Computed values

Calculations on Na7Al3O8 (sodium aluminum oxide) (P-1, No. 2) with PBEsol+D3 yield a calculated width of the largest electronic gap close to EF of 2.920 eV and a calculated energy of the lowest unoccupied state relative to the highest occupied state of 2.920 eV.